beryllium polonide in P63mc by r2SCAN -> bulk modulus B0 50 GPa
Co2ILu2 in P63/mmc by r2SCAN -> bulk modulus B0 61 GPa
Nb4O10Rb in C2/m by r2SCAN (remark: the magnetic order is undecided) -> maximum local magnetic moment 0.12 μ_B, μ_0M_s 0.04 T, abs(P(EF)) 51 %, energy of the lowest non-ferromagnetic order relative to the ferromagnetic state 4 meV per magnetic atom
Be3CdSe8Zn4 in Cmm2, carriers: holes by HSE06 with spin-orbit coupling where it matters, at 300 K -> hole density-of-states effective mass (HSE06) 0.52 m₀